First-principles data

| formula | space group | case | method | remark | result | measured |
|---|---|---|---|---|---|---|
| rock-salt ScN | Fm-3m | +1% uniaxial strain along [001] | HSE06 hybrid DFT | doubtful: the step to a band edge, which was taken from another method's bands, may not hold here | calculated E_g 0.94 eV | unstrained ScN (Fm-3m): band gap = 0.9 eV |
| Ni5Pd3 | I4/mmm | -0.5% biaxial strain in the (001) plane | MEAM (force field) | - | E_strained − E_unstrained 0.409 meV atom⁻¹; ⟨σ_∥⟩ (tension positive) -1.045 GPa | - |
| BaHf₂O₆Sr | #123 | +1% uniaxial strain along [110] | PET-OMat-S (machine-learned potential) | doubtful: the cells may differ in a second way, such as a distortion that only some of them made, so their differences needn't come from the stated change | E_strained − E_unstrained 0.563 meV atom⁻¹; uniaxial tensile stress (negative in compression) 2.563 GPa | - |
| AgCuIn₂Ni₂ | #38 | - | DFT-LDA | doubtful: it includes the strain energy of another functional's geometry | formation enthalpy 0.00 eV per atom | - |
| double perovskite Ba2ScTaO6 | Fm-3m | - | DFT (PBE) | - | hole eff. mass (directional harmonic avg.) 1.327 m_e | - |
| AlGaInSb₃ | #44 | -1% biaxial strain in the (100) plane | DFT (PBEsol) | - | calculated E_g 0.20 eV | - |
| C₂SiTi | #8 | - | SevenNet-0 (machine-learned potential) | - | K_0 192 GPa | - |
| Mg2Zn2Se3Te | Pm | - | HSE06 hybrid DFT | - | calculated E_g 2.44 eV | - |